HSE06 on r²SCAN geometries gives an In atom (bonded to 6 O; 3.92 Å from the defect) at an O vacancy holding two H (charge +2; as one H on metal and a hydroxyl; the missing O was bonded to 2 Ga and 1 Zn; nearest metals Ga at 1.8 Å, Ga at 1.9 Å, Zn at 2.5 Å, Zn at 3.9 Å and Ga at 3.9 Å) in amorphous InGaZnO<sub>4</sub> (remark: such values missed their lab check, which had only other elements; a learned potential made the glass) a quadrupole coupling constant C_Q of ¹¹⁵In of -275 MHz.